First-principles data

(2×1)-reconstructed Si0.5Ge0.5(100) surface with every dimer atom capped by a single H, after adsorbing 19.6 × 10¹⁴ O atoms/cm², removal of one surface atom as GeO(g), cell area 1.23 nm² | RPBE//r2SCAN+rVV10 (remark: not checked against measurements; a rebuilt layer, which a real surface needn't reach; an upper bound; one random arrangement of the alloy) | removal energy at the easiest site found, with any ligands taken from the surface: 3.60 eV
adsorbate-free NiO(100), etch step SF4(g) → F (on 1 Ni) + SF3 (on 2 Ni and 1 O), with the surface's Ni-O parted (SF4 breaking its S-F bond), cell area 1.38 nm² | r2SCAN+rVV10 (remark: no Hubbard U; the path starts from an adduct; the saddle covers only a later part of the step) | zero-point correction to the activation barrier from the adsorbed state: 0.00 eV
cassiterite (stannic oxide), osmium atom occupying a tin lattice site, charge +3, spin 1/2, about D2h symmetry, nucleus: O with 3 Sn at 2.04 to 2.12 Å, 3.76 Å from the atom with the most spin, mean of 4 alike | r2SCAN on HSE06 geometries | ¹⁷O quadrupole coupling constant: 6.84 MHz | spin-up minus spin-down electron count in the atom's Voronoi cell: 0.021 electrons
dissociation of adsorbed N2O into adsorbed NO and N on the Ir(111) surface precovered with 1.9 MeCp ligands per nm², A = 1.61 nm² | RPBE//rev-vdW-DF2 (remark: not checked against measurements) | ΔE of reaction with adsorbates at infinite separation: -0.90 eV